First-principles data

Calculations on Ni14CuZn (space group #38) with DFT (r2SCAN) yield a magnitude of e²qQ/h at the Zn site of 3.23 MHz and a highest zero-field quadrupole resonance frequency of the Zn nuclei of 0.951 MHz.

Calculations on K2MnTiS4 (space group Fddd) with r2SCAN+rVV10 yield an electron effective mass m* of 2.60 m_e.